Simulation summary

At the r2SCAN ΔSCF level, an O atom (of a hydroxyl; neighbours Ga at 1.86 Å (which has 4 O), Zn at 1.95 Å (2 O); H at 0.993 Å; 0.99 Å from the defect) at interstitial H (charge -1; as a hydroxyl; nearest metals Ga at 2.4 Å, Zn at 2.5 Å, Ga at 2.5 Å, Zn at 2.7 Å and Zn at 2.8 Å) in amorphous InGaZnO<sub>4</sub> generated with a cooling rate of 3 K/ps (remark: a learned potential made the glass; it may ionize in a larger cell; metals trap two of the electrons, and in HSE06 such forms are almost never as stable as charge +1; includes a lasting rearrangement of the glass; without the cell's charged background, about 0.2 eV higher per unit of positive charge) shows an O 1s binding energy relative to the average for oxygen in the defect-free film of 0.61 eV.